- Fr2LuInI6 in Fm-3m: PET-MAD-S 1.6 (machine-learned potential) (remark: without LO-TO splitting) top optical phonon 124 cm⁻¹
- In2AlP2As in P-3m1: PBEsol (remark: without LO-TO splitting) top optical phonon 271 cm⁻¹
- molybdenum nitride Mo2N in P-31m, in the unit cell of V2N: HSE06 (remark: without LO-TO splitting) top optical phonon 852 cm⁻¹
- Hg2Zn3S2Te3 in R3m, (10-10) biaxial strain, ε∥ = +1%, ε⊥ = 0: Stillinger-Weber (force field) (remark: without LO-TO splitting) top optical phonon 395 cm⁻¹
- zirconium carbide Zr3C2 in P-3m1, (11-20) plane strained biaxially by -0.75%: PBEsol (remark: without LO-TO splitting) top optical phonon 580 cm⁻¹
- Mg-Pt-Pd compound Mg2PtPd in P4/mmm: PBEsol (remark: without LO-TO splitting) top optical phonon 321 cm⁻¹
- potassium thallium lead chloride KTlPb2Cl6 in R3: PBEsol (remark: without LO-TO splitting) top optical phonon 234 cm⁻¹
- Ir-Cu-Ta compound Ir2CuTa in Fm-3m: HSE06 (remark: without LO-TO splitting) top optical phonon 202 cm⁻¹
- Mg-La-Sn compound MgLaSn2 in P4/mmm: HSE06 (remark: without LO-TO splitting) top optical phonon 195 cm⁻¹
- barium strontium magnesium sulfide Ba2SrMgS4 in Cmmm: r2SCAN (remark: without LO-TO splitting) top optical phonon 280 cm⁻¹
- ThOHI in R-3m: rVV10 (remark: without LO-TO splitting) top optical phonon 1191 cm⁻¹
- ZnPb2Br5Cl in Cm: PET-OMat-S (machine-learned potential) (remark: without LO-TO splitting) top optical phonon 227 cm⁻¹